First-principles data

At the HSE06 level, Sr2HfZrO6 (P21/c) shows a calculated band gap of 5.55 eV.